Simulation summary

Q: What does DFT-PBE give for Ag7 In1 O4 (space group C2/m, no. 12)?
A: The mean distance from the Ag site to its 2 nearest neighbours is 2.092 Å.

Task: estimate the DFT (r2SCAN) result for Ag5 In3 O4 (space group P2, no. 3).
Answer: mean distance from the Ag site to its 2 nearest neighbours 2.094 Å

Task: estimate the DFT-PBEsol result for Ag1 Al1 Co2 O4 (space group C2/m, no. 12).
Answer: mean distance from the Ag site to its 2 nearest neighbours 2.082 Å

Q: What does DFT-PBEsol give for silver chromite (space group C2/m, no. 12)?
A: The mean distance from the Ag site to its 2 nearest neighbours is 2.097 Å.